band alignment (HSE06, as a correction to r2SCAN+U+rVV10) gives LiCa<sub>2</sub>Mg<sub>12</sub>Ni<sub>4</sub>AlO<sub>20</sub>(001) (C2/m) (against: Si) a CBO vs Si (HSE06, most stable facet) of 4.44 eV, a HSE06 valence band offset E<sub>v</sub>(Si) − E<sub>v</sub>(material) for the most stable surface of -0.56 eV and a HSE06 carrier barrier min(ΔE<sub>c</sub>, ΔE<sub>v</sub>) from Si of -0.56 eV.